Calculated properties

r2SCAN run on ScAsS (P4/nmm) finished: real part of the dielectric function at 633 nm = 3.4, Im(ε) at 633 nm = 12
r2SCAN run on Bi₂O₂₄P₆Ti₃ (R3) finished: C11 = 97.6 GPa, C12 = 25.8 GPa, C13 = 48.9 GPa, C33 = 100 GPa, C44 = 38.8 GPa, C14 = 7.0 GPa
r2SCAN run on YTiCo2 (P4/mmm) finished: R at λ = 450 nm = 52 %, R at λ = 550 nm = 52 %, R at λ = 633 nm = 52 %, R at λ = 650 nm = 51 %
r2SCAN+U shifted to the HSE06 gap run on inverse spinel Ga₂NiO₄ (Imma) finished: n (E ∥ a, λ = 589 nm) = 1.95, n (E ∥ b, λ = 589 nm) = 1.98, refractive index along the c axis at 589 nm = 1.97
HSE06 run on CaInNbO₅ (C2/c) finished: calculated minimum direct band gap = 4.52 eV, calculated band gap with SOC = 4.27 eV
r2SCAN+rVV10 run on BiIrNSr₂ (P4/mmm) finished: plasma frequency ωp = 4.95 eV, square root of the mean-square Fermi velocity = 7.24 ×10⁵ m/s, product of electrical resistivity ρ and carrier mean free path λ = 16.1 ×10⁻¹⁶ Ω m², ωp,min = 2.29 eV, largest principal plasma frequency = 7.94 eV, resistivity scaling figure of merit ρλ for the best axis = 6.88 ×10⁻¹⁶ Ω m²
r2SCAN shifted to the HSE06 gap run on O₂₃Rb₆Si₁₀ (P6̄2m) finished: direct absorption edge (α = 1 μm⁻¹) = 6.16 eV, calculated energy difference ΔE (absorption onset minus band gap) = 0.40 eV, direct absorption edge (α = 10 μm⁻¹) = 8.27 eV, α_direct at λ = 589 nm = 0.00 per μm, theoretical maximum power conversion efficiency of a 0.5 μm thick solar cell from direct absorption = 0.0 %
HSE06 run on Ag(HF2)F2 (Cmcm) finished: calculated band gap = 3.00 eV